First-principles data

Li₄GeIrO₆ [C2] by r2SCAN shifted to the HSE06 gap => theoretical onset above band gap 0.01 eV, onset of direct absorption at 10 per μm 1.72 eV, efficiency of an ideal solar cell 0.5 μm thick by direct absorption 26.1 %
Sc₂MoO₆ [P4₂/mnm] by r2SCAN => hole mass (in the ab plane) 2.0 m_e, hole mass (along c) 2.5 m_e
Tl₂PaSb₂S₆ [C2/m] by r2SCAN+rVV10 shifted to the HSE06 gap => refractive index at 589 nm (at 34° from c) 2.91, refractive index at 589 nm (at 16° from a) 3.09, refractive index at 589 nm (along b) 3.09
Cs₂USb₂S₆ [C2/m] by r2SCAN + spin-orbit coupling => r2SCAN gap with the coupling 0.67 eV
NiAs-type molybdenum mononitride [P6₃/mmc] by r2SCAN => field gradient Vzz (Mo) -0.95 ×10²¹ V/m², field gradient's asymmetry (Mo) 0.00, quadrupole coupling size (Mo) 0.505 MHz, highest NQR line (Mo) 0.152 MHz, field gradient Vzz (N) 1.21 ×10²¹ V/m², field gradient's asymmetry (N) 0.00
Zr₄AlC₂ [Cmcm] by r2SCAN => absorption of a small sphere in water (400 to 700 nm) 14 μm²/μm³, absorption of a small sphere in water (700 to 1350 nm) 7.0 μm²/μm³
Cs3Rb3MgCl8 [R-3m] by HSE06 => theoretical least direct gap 5.71 eV, theoretical band gap with spin-orbit coupling 5.64 eV
Na₂Ni(CO₃)₂ [R3̄] by r2SCAN+U => energy above hull 6 meV/atom, density 3.34 g/cm³
La2Pd6AsP [Pmmn] by r2SCAN => mean Bader basin volume (La) 21.8 Å³, mean Bader basin volume (Pd) 19.7 Å³, mean Bader basin volume (As) 19.5 Å³, mean Bader basin volume (P) 15.6 Å³
LaScGe [I4/mmm] by r2SCAN => bulk modulus 65 GPa
C₁₂H₁₁N₅O₆S [P1̄] by r2SCAN+rVV10 => electrons per atom (filled shells, N 2p) 3.3, band centre from the valence band top (filled shells, N 2p) -4.80 eV, electrons per atom (filled shells, S 3p) 1.5, band centre from the valence band top (filled shells, S 3p) -7.39 eV
La₈FeAg₂ [C2/m] by r2SCAN => net magnetic moment 0.00 μB per atom